Within r2SCAN molecular dynamics, a recoiling In atom in InGaAs2 (CuAu-ordered zinc blende structure, bonded to 4 As, 144-atom cell at 0 K, kicked about 3° off [100], 56° from pointing at a bonded neighbour, on a line that passes 1.9 Å from the As atom 4.5 Å ahead, one trajectory after a recoil of 18.8 eV) is found to have a d_min(Ga–In) reached in the cell of 2.93 Å and a shortest In-In interatomic distance in the supercell during the trajectory of 2.15 Å.